DFT results

At the harmonic transition-state theory on RPBE//rev-vdW-DF2 level, SiHF₃* → SiF₃* + H* on Co/Si-terminated CoSi(100) shows a log10 k_fwd (s⁻¹) at 200 °C of 11.7, a log10 k_fwd (s⁻¹) at 300 °C of 12.0, a log10 k_fwd (s⁻¹) at 400 °C of 12.2, a log10 kb (s⁻¹ per site, unit coverages) at 300 °C of 11.3 and a log10 of the probability of reaction per surface impingement from the gas at 300 °C of -0.1.

According to rev-vdW-DF2, pseudomorphic Ni/c-TaN(100) with a clean substrate surface (remark: the same calculation in r2SCAN+rVV10 missed its lab check on wetting; includes a change of the substrate itself; a soft, vacancy-free slab, unlike the real crystal; the slab's layers can slide, which moves energies by 0.2 eV) has an energy per atom to add ML 3, referenced to strain-free bulk metal of 0.05 eV.